Computed values

GaO3Sc in C2/m, monoclinic, (100) facet
functional: the study of adsorption in HSE06 (starting from r²SCAN's structures)
E_ads of NH3 (HSE06): -0.65 eV

IrMnO4 in I4_1md, tetragonal, (100) facet
functional: the study of adsorption in HSE06 (starting from r²SCAN's structures)
E_ads of NH3 (HSE06): -2.11 eV

monoclinic wolframite NbO4Sc, (010) facet, slab: large
functional: the study of adsorption in HSE06 (starting from r²SCAN's structures)
E_ads of NH3 (HSE06): -0.98 eV